Simulation summary

Calculations on a Ga atom (bonded to 4 O; 3.91 Å from the defect) at interstitial H (charge +1; as a hydroxyl; nearest metals Ga at 2.5 Å, In at 2.7 Å, Zn at 2.7 Å, In at 2.9 Å and Ga at 2.9 Å) in amorphous 1:2:1 indium-gallium-zinc oxide with r2SCAN (remark: such values missed their lab check; a learned potential made the glass; the sign means little, as η is near 1) yield a ⁷¹Ga NMR quadrupolar coupling parameter C_Q of -13.1 MHz and a η (EFG) of 0.95.
Calculations on the Sb_Si defect in α-quartz SiO2 (charge 0, spin 1/2, about C1 symmetry, nucleus: Si with 4 O at 1.60 to 1.63 Å, 3.08 Å from the atom with the most spin) with DD-PBE0 on HSE06 geometries (remark: the isotropic part lacks core polarization) yield a ²⁹Si isotropic hyperfine coupling constant of 12.1 MHz and an anisotropic ²⁹Si hyperfine constant b (A∥ = a + 2b) of -0.59 MHz.
With optB88-vdW//rev-vdW-DF2, we obtain for Ru(CH3C(CH)CHC(CH2)CH3) on the Ru(10-15) surface (remark: the same calculation in rev-vdW-DF2 missed its lab check) a ΔEf (vs. Ru(s), CH4(g), H2(g)) of 4.09 eV.
With BEEF-vdW on rescaled rev-vdW-DF2 geometries, we obtain for C substituting for one Ni atom at a depth of 0.7 Å in Si-terminated NiSi2(111) (off-site relaxation of C) (remark: the same calculation in rev-vdW-DF2 missed its lab check on pure metals) a substitutional defect formation energy E_f (μ_C from gas-phase CH4 minus 2 H2, μ_Ni from the ferromagnetic elemental solid) of 4.79 eV.
With LAK on r2SCAN geometries, we obtain for an In atom (bonded to 4 O; 3.52 Å from the defect) at an O vacancy (charge 0; the missing O was bonded to 3 In and 1 Zn; nearest metals Zn at 1.7 Å, In at 2.1 Å, In at 2.1 Å, In at 2.6 Å and In at 3.5 Å) in amorphous 2:1:1 indium-gallium-zinc oxide (remark: such values missed their lab check, which had only other elements; a learned potential made the glass) an indium-115 quadrupolar coupling C_Q of 263 MHz.
Calculations on a Ga atom (neighbours O at 1.86, 1.88, 1.88 and 1.90 Å; nearest metal Ga at 2.89 Å; 4.12 Å from the defect) at an O vacancy holding one H (charge 0; as H on metal; the missing O was bonded to 2 Ga; nearest metals Ga at 1.2 Å, Ga at 2.2 Å, Ga at 3.2 Å, Ga at 3.5 Å and Ga at 3.5 Å) in amorphous Ga2O3 with LAK on r2SCAN geometries (remark: a learned potential made the glass; this form is never the stable one in HSE06) yield a s-orbital spin population in the atom's PAW sphere of 0.005 electrons, an atomic p spin population (PAW sphere) of 0.004 electrons and a net spin of d character in the atom's projector augmented-wave sphere of 0.000 electrons.
With CCSD(T)//ωB97X-D3(BJ), we obtain for the gas-phase dissociative electron attachment e⁻ + GeH3(OMe) → GeH3⁻ + OCH3 (remark: not checked against measurements) a thermochemical onset at 0 K of 2.17 eV.
With r2SCAN, we obtain for the As_Zr defect in m-ZrO2 (net charge -1 e) an As displacement from the ideal lattice site of 0.40 Å.
With LDA on PBEsol geometries, we obtain for randomly placed P atoms on Ta sites in Ta in Im-3m (12.0 per 100 lattice sites) (remark: the lattice partly rebuilt itself on relaxing) a Fermi-level DOS per atom of 0.86 states/(eV atom).
Calculations on a Zn atom (bonded to 4 O; 2.34 Å from the defect) at interstitial H (charge -1; as a hydroxyl; nearest metals Zn at 2.3 Å, In at 2.5 Å, In at 2.8 Å, Zn at 2.8 Å and Ga at 3.1 Å) in amorphous 1:1:2 indium-gallium-zinc oxide with HSE06 on r2SCAN geometries (remark: such values missed their lab check; a learned potential made the glass; it may ionize in a larger cell; metals trap two of the electrons, and in HSE06 such forms are almost never as stable as charge +1; includes a lasting rearrangement of the glass) yield a ⁶⁷Zn quadrupolar coupling constant C_Q of -8.0 MHz.
Calculations on a free-standing (110) film of 6 cation layers cut from tetragonal (P42/nmc) HfO2 (indexed on a 3.6 × 3.6 × 5.2 Å cell, with 1 NH3 taken up on each face per 26 Å² cell) with LDA on r2SCAN+rVV10 geometries (remark: not checked against measurements; the film left that phase as it relaxed, and what it became depends on the search; sensitive to the arrangement of H) yield a magnitude of the vacuum-level step across the film of 0.00 eV.
With r2SCAN, we obtain for the Σ3 (110)//(114) asymmetric tilt boundary about [1-10] in body-centered cubic molybdenum (remark: this method missed its lab check) a grain boundary energy of 1.728 J m⁻² and an interface excess volume per area of 0.22 Å.